Compound & Symmetry & Method & Absorption of a small sphere in water (400 to 700 nm) [μm²/μm³] & Absorption of a small sphere in water (700 to 1350 nm) [μm²/μm³] \\
\hline
CePd3In2 & Pnma & r2SCAN & 17 & 5.9 \\
Ba$_{2}$CaPd$_{4}$In$_{3}$ & P$\bar{4}$m2 & r2SCAN & 30 & 6.2 \\
Ca$_{3}$Pt$_{3}$Zn & Cmcm & r2SCAN & 25 & 7.3 \\
Sr2IrZn3 & Fmmm & r2SCAN & 23 & 8.2 \\
Y$_{2}$CoAgC & P4/mmm & r2SCAN & 17 & 9.2 \\
Y$_{3}$AgIn$_{3}$Ge$_{2}$ & P$\bar{6}$2m & r2SCAN & 12 & 4.8 \\
Sc$_{2}$MgAl$_{5}$ & Amm2 & r2SCAN & 12 & 4.3 \\
Zr$_{2}$NiPt & Amm2 & r2SCAN & 14 & 5.1 \\